Simulation summary

## Pb$_2$Si$_3$Sn$_3$ [No. 156]
MS-B86bl results
E$_f$: 0.32 eV/atom

## InN$_3$Ti$_4$ [No. 194]
SCAN results
remark: doubtful: it includes the strain energy of another functional's geometry
E$_f$: -1.63 eV/atom